According to r²SCAN+rVV10//rev-vdW-DF2, the reaction Ir(cod)Cp(g) + 7/6 HCHO(g) → Ir(s) + 17/6 CpH(g) + 7/6 H2O(g) (cod: 1,5-cyclooctadiene) (remark: this method missed its lab check, putting depositions too far uphill) has a ZPE-uncorrected reaction energy (electronic energies only) of 0.06 eV, a Gibbs free energy of reaction at 200 °C and 1 bar partial pressure of each gas of -1.66 eV, a Gibbs free energy of reaction at 300 °C and 1 bar partial pressure of each gas of -1.99 eV and a Gibbs free energy of reaction at 400 °C and 1 bar partial pressure of each gas of -2.32 eV.
According to optB88-vdW//rev-vdW-DF2, the reaction RhH(PF3)4(g) + 2 Al(CH3)2Cl(g) → RhAl(s) + Al(CH3)Cl2(g) + 4 PF3(g) + 2 CH3(g) + CH4(g) (remark: this method missed its lab check, putting depositions too far uphill) has a ZPE-uncorrected reaction energy (electronic energies only) of 2.88 eV, a Gibbs free energy of reaction at 200 °C and 1 bar partial pressure of each gas of -0.78 eV, a Gibbs free energy of reaction at 300 °C and 1 bar partial pressure of each gas of -1.46 eV and a Gibbs free energy of reaction at 400 °C and 1 bar partial pressure of each gas of -2.13 eV.
According to RPBE//rev-vdW-DF2, the gas-to-solid reaction forming one Mo(s) from MoCl5(g) and 5/3 NH3(g), with 5/6 N2(g) and 5 HCl(g) as by-products (remark: this method missed its lab check, putting depositions too far uphill) has a ZPE-uncorrected reaction energy (electronic energies only) of 1.83 eV, a Gibbs free energy of reaction at 200 °C and 1 bar partial pressure of each gas of -0.60 eV, a Gibbs free energy of reaction at 300 °C and 1 bar partial pressure of each gas of -1.00 eV and a Gibbs free energy of reaction at 400 °C and 1 bar partial pressure of each gas of -1.40 eV.
At the rev-vdW-DF2 level, the reaction IrH(PF3)4(g) + 5/2 [AlI3]2(g) + 13 H2(g) → IrAl(s) + 4 AlF3(g) + 4 PH3(g) + 15 HI(g) (remark: this method missed its lab check, putting depositions too far uphill) shows a ZPE-uncorrected reaction energy (electronic energies only) of 6.96 eV, a Gibbs free energy of reaction at 200 °C and 1 bar partial pressure of each gas of 0.63 eV, a Gibbs free energy of reaction at 300 °C and 1 bar partial pressure of each gas of -0.57 eV and a Gibbs free energy of reaction at 400 °C and 1 bar partial pressure of each gas of -1.72 eV.
At the optB88-vdW//rev-vdW-DF2 level, the reaction RhCl(CO)2(g) → Rh(s) + 1/2 Cl2(g) + 2 CO(g) (remark: this method missed its lab check, putting depositions too far uphill) shows a ZPE-uncorrected reaction energy (electronic energies only) of 1.31 eV, a Gibbs free energy of reaction at 200 °C and 1 bar partial pressure of each gas of 0.38 eV, a Gibbs free energy of reaction at 300 °C and 1 bar partial pressure of each gas of 0.20 eV and a Gibbs free energy of reaction at 400 °C and 1 bar partial pressure of each gas of 0.03 eV.
At the optB88-vdW//rev-vdW-DF2 level, the reaction WO2Cl2(g) + 5 SiH3N(CH3)2(g) → WSi2(s) + 5 CH3NCH2(g) + SiCl2(g) + 2 SiO(g) + 10 H2(g) (remark: this method missed its lab check, putting depositions too far uphill) shows a ZPE-uncorrected reaction energy (electronic energies only) of 9.78 eV, a Gibbs free energy of reaction at 200 °C and 1 bar partial pressure of each gas of 1.28 eV, a Gibbs free energy of reaction at 300 °C and 1 bar partial pressure of each gas of -0.23 eV and a Gibbs free energy of reaction at 400 °C and 1 bar partial pressure of each gas of -1.74 eV.
At the rev-vdW-DF2 level, the reaction 1/2 [CoCl2]2(g) + 3 SiH3CH3(g) → CoSi2(s) + SiCl2(g) + 3 H2(g) + 3 CH4(g) (remark: this method missed its lab check, putting depositions too far uphill) shows a ZPE-uncorrected reaction energy (electronic energies only) of -3.45 eV, a Gibbs free energy of reaction at 200 °C and 1 bar partial pressure of each gas of -5.04 eV, a Gibbs free energy of reaction at 300 °C and 1 bar partial pressure of each gas of -5.36 eV and a Gibbs free energy of reaction at 400 °C and 1 bar partial pressure of each gas of -5.69 eV.
According to rev-vdW-DF2, the gas-to-solid reaction forming one TiSi2(s) from TiBr4(g) and 2 Si2H6(g), with 2 SiBr2(g) and 6 H2(g) as by-products (remark: this method missed its lab check, putting depositions too far uphill) has a ZPE-uncorrected reaction energy (electronic energies only) of 2.14 eV, a Gibbs free energy of reaction at 200 °C and 1 bar partial pressure of each gas of -0.85 eV, a Gibbs free energy of reaction at 300 °C and 1 bar partial pressure of each gas of -1.41 eV and a Gibbs free energy of reaction at 400 °C and 1 bar partial pressure of each gas of -1.98 eV.
According to r²SCAN+rVV10//rev-vdW-DF2, the reaction Ta(N(CH3)2)5(g) + 3 Al(CH3)3(g) + 2 H2(g) → Al3Ta(s) + 5 CH3NCH2(g) + 9 CH4(g) (remark: this method missed its lab check, putting depositions too far uphill) has a ZPE-uncorrected reaction energy (electronic energies only) of -0.19 eV, a Gibbs free energy of reaction at 200 °C and 1 bar partial pressure of each gas of -5.01 eV, a Gibbs free energy of reaction at 300 °C and 1 bar partial pressure of each gas of -5.99 eV and a Gibbs free energy of reaction at 400 °C and 1 bar partial pressure of each gas of -6.95 eV.
At the rev-vdW-DF2 level, the reaction 1/2 [Cu(Me-amd)]2(g) + 8/3 [AlH(CH3)2]2(g) → CuAl(s) + 1/3 Al(Me-amd)(CH3)2(g) + 2/3 AlH2(Me-amd)(g) + 10/3 Al(CH3)3(g) + 2 H2(g) (Me-amd: N,N'-dimethylacetamidinate) (remark: this method missed its lab check, putting depositions too far uphill) shows a ZPE-uncorrected reaction energy (electronic energies only) of -0.14 eV, a Gibbs free energy of reaction at 200 °C and 1 bar partial pressure of each gas of -2.68 eV, a Gibbs free energy of reaction at 300 °C and 1 bar partial pressure of each gas of -3.16 eV and a Gibbs free energy of reaction at 400 °C and 1 bar partial pressure of each gas of -3.65 eV.
According to optB88-vdW//rev-vdW-DF2, the reaction 2 RuCl4(g) + 7/3 Si3H8(g) → Ru2Si3(s) + 4 SiCl2(g) + 28/3 H2(g) (remark: this method missed its lab check, putting depositions too far uphill) has a ZPE-uncorrected reaction energy (electronic energies only) of -7.84 eV, a Gibbs free energy of reaction at 200 °C and 1 bar partial pressure of each gas of -13.07 eV, a Gibbs free energy of reaction at 300 °C and 1 bar partial pressure of each gas of -14.04 eV and a Gibbs free energy of reaction at 400 °C and 1 bar partial pressure of each gas of -15.02 eV.
At the RPBE//rev-vdW-DF2 level, the reaction Mo(CO)6(g) + 2 SiH3N(CH3)2(g) → MoSi2(s) + 2 HN(CH3)2(g) + 6 CO(g) + 2 H2(g) (remark: this method missed its lab check, putting depositions too far uphill) shows a ZPE-uncorrected reaction energy (electronic energies only) of 3.27 eV, a Gibbs free energy of reaction at 200 °C and 1 bar partial pressure of each gas of -1.39 eV, a Gibbs free energy of reaction at 300 °C and 1 bar partial pressure of each gas of -2.30 eV and a Gibbs free energy of reaction at 400 °C and 1 bar partial pressure of each gas of -3.20 eV.
According to optB88-vdW//rev-vdW-DF2, the reaction Ru(CH2CHCHCH2)(PhEt)(g) + 12 HCOOH(g) → Ru(s) + 24 CO(g) + 20 H2(g) (PhEt: ethylbenzene) (remark: this method missed its lab check, putting depositions too far uphill) has a ZPE-uncorrected reaction energy (electronic energies only) of 27.26 eV, a Gibbs free energy of reaction at 200 °C and 1 bar partial pressure of each gas of 1.54 eV, a Gibbs free energy of reaction at 300 °C and 1 bar partial pressure of each gas of -2.74 eV and a Gibbs free energy of reaction at 400 °C and 1 bar partial pressure of each gas of -7.04 eV.
According to RPBE//rev-vdW-DF2, the reaction 3 Rh(acac)(CO)2(g) + 2 Si2H6(g) → Rh3Si4(s) + 3 CH3CCH(g) + 3 CH2CO(g) + 6 CO(g) + 9/2 H2(g) + 3 H2O(g) (acac: acetylacetonate) (remark: this method missed its lab check, putting depositions too far uphill) has a ZPE-uncorrected reaction energy (electronic energies only) of 6.79 eV, a Gibbs free energy of reaction at 200 °C and 1 bar partial pressure of each gas of -3.97 eV, a Gibbs free energy of reaction at 300 °C and 1 bar partial pressure of each gas of -6.01 eV and a Gibbs free energy of reaction at 400 °C and 1 bar partial pressure of each gas of -8.03 eV.
According to optB88-vdW//rev-vdW-DF2, the reaction TiBr4(g) + 1/2 H2(g) + NH3(g) → TiN(s) + 4 HBr(g) (remark: this method missed its lab check, putting depositions too far uphill) has a ZPE-uncorrected reaction energy (electronic energies only) of 2.07 eV, a Gibbs free energy of reaction at 200 °C and 1 bar partial pressure of each gas of 0.90 eV, a Gibbs free energy of reaction at 300 °C and 1 bar partial pressure of each gas of 0.72 eV and a Gibbs free energy of reaction at 400 °C and 1 bar partial pressure of each gas of 0.55 eV.
At the r²SCAN+rVV10//rev-vdW-DF2 level, the reaction 2 Co(iPr-amd)2(g) + 9 Al(N(CH3)2)3(g) → Co2Al9(s) + 17 CH3CHCH2(g) + 35 HCN(g) + 93/2 H2(g) (iPr-amd: N,N'-diisopropylacetamidinate) (remark: this method missed its lab check, putting depositions too far uphill) shows a ZPE-uncorrected reaction energy (electronic energies only) of 91.59 eV, a Gibbs free energy of reaction at 200 °C and 1 bar partial pressure of each gas of 17.00 eV, a Gibbs free energy of reaction at 300 °C and 1 bar partial pressure of each gas of 4.27 eV and a Gibbs free energy of reaction at 400 °C and 1 bar partial pressure of each gas of -8.53 eV.
At the rev-vdW-DF2 level, the reaction Co(CH2CHCH2)(CO)3(g) + AlH(CH3)2(g) → CoAl(s) + 5/2 C2H2(g) + 3 CO(g) + 7/2 H2(g) (remark: this method missed its lab check, putting depositions too far uphill) shows a ZPE-uncorrected reaction energy (electronic energies only) of 7.46 eV, a Gibbs free energy of reaction at 200 °C and 1 bar partial pressure of each gas of 2.38 eV, a Gibbs free energy of reaction at 300 °C and 1 bar partial pressure of each gas of 1.50 eV and a Gibbs free energy of reaction at 400 °C and 1 bar partial pressure of each gas of 0.61 eV.
At the r²SCAN+rVV10//rev-vdW-DF2 level, the reaction 8/7 MoSi2(s) + MoI4(g) → 3/7 Mo5Si3(s) + SiI4(g) (remark: this method missed its lab check, putting depositions too far uphill) shows a ZPE-uncorrected reaction energy (electronic energies only) of -0.94 eV, a Gibbs free energy of reaction at 200 °C and 1 bar partial pressure of each gas of -0.85 eV, a Gibbs free energy of reaction at 300 °C and 1 bar partial pressure of each gas of -0.83 eV and a Gibbs free energy of reaction at 400 °C and 1 bar partial pressure of each gas of -0.81 eV.
At the optB88-vdW//rev-vdW-DF2 level, the reaction 86 TiAl(s) + [Al(N(CH3)2)3]2(g) → 44 TiAl2(s) + 6 Ti2N(s) + 18 TiH2(s) + 12 TiC(s) (remark: this method missed its lab check, putting depositions too far uphill) shows a ZPE-uncorrected reaction energy (electronic energies only) of -54.20 eV, a Gibbs free energy of reaction at 200 °C and 1 bar partial pressure of each gas of -52.55 eV, a Gibbs free energy of reaction at 300 °C and 1 bar partial pressure of each gas of -51.57 eV and a Gibbs free energy of reaction at 400 °C and 1 bar partial pressure of each gas of -50.66 eV.
According to r²SCAN+rVV10//rev-vdW-DF2, the reaction Ir(EtCp)(cod)(g) + 1/2 Si2Cl6(g) + 4 H2(g) → IrSi(s) + cyclo[C(CHCH3)CHCHCHCH](g) + 2 C2H4(g) + C2H2(g) + 2 CH4(g) + 3 HCl(g) (cod: 1,5-cyclooctadiene) (remark: this method missed its lab check, putting depositions too far uphill) has a ZPE-uncorrected reaction energy (electronic energies only) of 3.05 eV, a Gibbs free energy of reaction at 200 °C and 1 bar partial pressure of each gas of -0.26 eV, a Gibbs free energy of reaction at 300 °C and 1 bar partial pressure of each gas of -0.95 eV and a Gibbs free energy of reaction at 400 °C and 1 bar partial pressure of each gas of -1.63 eV.
According to rev-vdW-DF2, the reaction Ru(dmbd)(CO)3(g) + 3 [AlH(CH3)2]2(g) → RuAl6(s) + dmbd(g) + 3 CO(g) + 6 CH3(g) + 6 CH4(g) (dmbd: 2,3-dimethylbutadiene) (remark: this method missed its lab check, putting depositions too far uphill) has a ZPE-uncorrected reaction energy (electronic energies only) of 9.29 eV, a Gibbs free energy of reaction at 200 °C and 1 bar partial pressure of each gas of 1.61 eV, a Gibbs free energy of reaction at 300 °C and 1 bar partial pressure of each gas of 0.10 eV and a Gibbs free energy of reaction at 400 °C and 1 bar partial pressure of each gas of -1.38 eV.
According to RPBE//rev-vdW-DF2, the reaction 2 Mo3Si(s) + SiH2I2(g) → Mo5Si3(s) + MoI2(s) + H2(g) (remark: not checked against measurements) has a ZPE-uncorrected reaction energy (electronic energies only) of -0.46 eV, a Gibbs free energy of reaction at 200 °C and 1 bar partial pressure of each gas of -0.13 eV, a Gibbs free energy of reaction at 300 °C and 1 bar partial pressure of each gas of -0.06 eV and a Gibbs free energy of reaction at 400 °C and 1 bar partial pressure of each gas of 0.00 eV.
According to RPBE//rev-vdW-DF2, the reaction 1/2 [CoCl2]2(g) → Co(s) + Cl2(g) (remark: this method missed its lab check, putting depositions too far uphill) has a ZPE-uncorrected reaction energy (electronic energies only) of 1.41 eV, a Gibbs free energy of reaction at 200 °C and 1 bar partial pressure of each gas of 1.27 eV, a Gibbs free energy of reaction at 300 °C and 1 bar partial pressure of each gas of 1.24 eV and a Gibbs free energy of reaction at 400 °C and 1 bar partial pressure of each gas of 1.22 eV.
According to RPBE//rev-vdW-DF2, the reaction Al(C2H5)3(g) + 1/4 [CuCl]4(g) → Cu(s) + Al(C2H5)2Cl(g) + 1/2 C2H4(g) + 1/2 C2H6(g) (remark: this method missed its lab check, putting depositions too far uphill) has a ZPE-uncorrected reaction energy (electronic energies only) of -1.12 eV, a Gibbs free energy of reaction at 200 °C and 1 bar partial pressure of each gas of -1.56 eV, a Gibbs free energy of reaction at 300 °C and 1 bar partial pressure of each gas of -1.65 eV and a Gibbs free energy of reaction at 400 °C and 1 bar partial pressure of each gas of -1.74 eV.